According to ωB97M(2)//PBE0-D3(BJ), gaseous Fe(dmae)3 (dmae: 2-dimethylaminoethoxo) has an energy of the quartet relative to the sextet of 16.8 kJ/mol.

At the ωB97M(2)//PBE0-D3(BJ) level, gaseous Fe(dmap)3 (dmap: 1-dimethylamino-2-propoxo) shows an energy of the quartet relative to the sextet of 20.0 kJ/mol.

According to r2SCAN-D4//PBE0-D3(BJ), gaseous Mn(dmae)2 (dmae: 2-dimethylaminoethoxo) has an energy of the quartet relative to the sextet of 39.4 kJ/mol.

At the ωB97M-V//PBE0-D3(BJ) level, gaseous Mn(thd)2 (thd: 2,2,6,6-tetramethyl-3,5-heptanedionato) shows an energy of the quartet relative to the sextet of 95.5 kJ/mol.

At the ωB97M-V//PBE0-D3(BJ) level, gaseous Fe(OAc)3 shows an energy of the quartet relative to the sextet of 76.5 kJ/mol and an energy of the doublet relative to the sextet of 58.1 kJ/mol.